DFT results

MnCo4Ge6(111) surface (I-42m, No. 121); r²SCAN; surface energy 1.4 J/m2
HgSi2O4(001) surface (Imma, No. 74); r²SCAN (remark: may be polar); surface energy 1.5 J/m2
OsIr2(101) surface (Immm, No. 71); r²SCAN+rVV10; surface energy 3.2 J/m2
TaNi4Be(112) surface (P4/nmm, No. 129), no spin; r²SCAN; surface energy 2.7 J/m2
hexagonal zinc metatitanate(0001) surface; r²SCAN; surface energy 0.7 J/m2
Cu2MgSiSe3S(11-2) surface (Cm, No. 8); r²SCAN; surface energy 0.5 J/m2
BaY2Te4 (Pnma), (001) surface; r²SCAN+rVV10; surface energy 0.6 J/m2
KPb3SnV3O12 (P-3), (11-20) surface; r²SCAN; surface energy 0.3 J/m2
Zr5TaN6 (C2/m), (10-1) surface; r²SCAN; surface energy 1.5 J/m2
Ti6C5F(0001) surface (P-3m1, No. 164); r²SCAN; surface energy 0.0 J/m2
PdAlF6(101) surface (P-1, No. 2); r²SCAN; surface energy 0.6 J/m2
Ag2BiF5(101) surface (Pnma, No. 62); r²SCAN; surface energy 0.3 J/m2
Hf5Ir3B(21-30) surface (P6_3/mcm, No. 193); GGA-PBEsol; surface energy 2.2 J/m2
orthorhombic beryllium silicon nitride(110) surface; r²SCAN; surface energy 2.4 J/m2
Ta2WS6(0001) surface (P6_3/mcm, No. 193); r²SCAN; surface energy 0.0 J/m2
NiRhBi4(110) surface (P2/m, No. 10), no spin; r²SCAN; surface energy 0.6 J/m2